| crystal | symmetry | case | method | result |
|---|---|---|---|---|
| Mo₂As₂O₉ | Pbcn, orthorhombic | - | r2SCANh | theoretical E_gap 2.84 eV |
| (111)-oriented RuTc₃ surface | Pm3̄m, cubic | - | r2SCAN | specific surface energy 2.33 J/m2 |
| GaY₃O₆ | Cmc2₁, orthorhombic | - | Boltzmann equation in r2SCAN | ratio of coherence conductivity κc to total lattice thermal conductivity κL at 300 K (BTE with the r2SCAN functional) 7.74 %; κph anisotropy ratio (max/min, 300 K, r2SCAN-BTE) 1.66; minimum principal component of κph(300 K) from the BTE at the r²SCAN level 4.37 W m⁻¹ K⁻¹; mean relative phonon linewidth at 300 K (r2SCAN) 1.8 %; mean phonon thermal conductivity at 300 K calculated with the r2SCAN functional 5.73 W m⁻¹ K⁻¹ |
| (110)-oriented HfRb₂O₃ surface | Cmcm, orthorhombic | - | r2SCAN | VBM depth below vacuum 3.27 eV |
| Ca2PdCu | P21/m | - | r2SCAN | minimum over directions of the r2SCAN phonon-limited resistivity ρ at 300 K 5.71 μΩ-cm |
| tusionite (MnSnB₂O₆) | - | (011̄2) surface | r2SCAN+U | specific surface energy 0.96 J/m2 |
| PtTeCl₂ | P1̄, triclinic | - | HSE06 | theoretical smallest direct gap 1.90 eV |
| Cu₅SnO₁₀B₂ | P2₁/c, monoclinic | - | r2SCAN+U | r2SCAN+U BTE phonon MFP at 50% thermal conductivity accumulation at 300 K 39.5 nm; 4-phonon to total scattering rate ratio τ_4ph⁻¹/τ_tot⁻¹ for heat-carrying modes (phonon BTE, r2SCAN+U, 300 K) 12.7 % |
| LaPd5 | P6/mmm | (11-20) surface | PBEsol | specific surface energy 1.53 J/m2 |
| Bi₃In₃Zr₁₀ | P6̄2m, hexagonal | - | r2SCAN+rVV10 | magnetic moment 0.00 μB per atom |
| Pu4C2Cl5 | Immm | - | r2SCAN | bulk modulus B0 41 GPa |
| Zn₃TeS₂ | Cc, monoclinic | - | HSE06 | enthalpy of formation -0.81 eV/atom |
| TiAlLiO₄ | P4₃22, tetragonal | - | r2SCAN+U+rVV10 | modulus of rigidity 93 GPa; elastic modulus 233 GPa |
| Mg₄TeSe₂S | P6₃/mmc, hexagonal | - | r2SCAN+rVV10 | volume per atom 20.9 Å^3/atom |
| Nb₃Sc₁₁O₂₄ | P1, triclinic | - | HSE06, of the electrons alone, at long wavelengths | birefringence magnitude 0.053; refractive index (RI) 2.104 |
| wurtz-stannite CdAg₂GeS₄ | - | - | r2SCAN, for one domain at 0 K | abs(d33) 9.0 pC/N |